Simulation summary

KAg4Sb2 [R-3m, #166] by r²SCAN → magnetic moment per atom 0.00 μ_B/atom
Na2NiRhGe2 [P-4m2, #115] by GGA-PBEsol → magnetic moment per atom 0.00 μ_B/atom
beta-CuCl by r²SCAN → magnetic moment per atom 0.00 μ_B/atom
CaPtB [P-6m2, #187] by r²SCAN → magnetic moment per atom 0.00 μ_B/atom
Cs3InGe3Cl12 [R3m] by r²SCAN+rVV10 → magnetic moment per atom 0.00 μ_B/atom
monoclinic WO3 [P21/c, #14] by r²SCAN → magnetic moment per atom 0.00 μ_B/atom
Co3SnGe2 [P6/mmm, #191] by r²SCAN → magnetic moment per atom 0.00 μ_B/atom
CaI3(SCN) [Pmn21, #31] by r²SCAN+rVV10 → magnetic moment per atom 0.00 μ_B/atom
Ba2RhH4 [I4/mmm, #139] by r²SCAN → magnetic moment per atom 0.00 μ_B/atom
DyPaN2 [R-3m, #166] by r²SCAN (remark: 4f moments left out) → magnetic moment per atom 0.00 μ_B/atom
Zr6CuGa [Pm-3, #200] by r²SCAN → magnetic moment per atom 0.00 μ_B/atom
BiZnO3 [R3, #146] by r²SCAN → magnetic moment per atom 0.00 μ_B/atom
MgAgGe [P4/nmm, #129] by r²SCAN+rVV10 → magnetic moment per atom 0.00 μ_B/atom
TbCoN2 [P4/mmm, #123] by r²SCAN (remark: 4f moments left out; the magnetic order is undecided) → magnetic moment per atom 0.00 μ_B/atom
V2GaAl5 [P-4m2, #115] by r²SCAN → magnetic moment per atom 0.00 μ_B/atom
Zn3PF3 [Pm-3m] by r²SCAN → magnetic moment per atom 0.00 μ_B/atom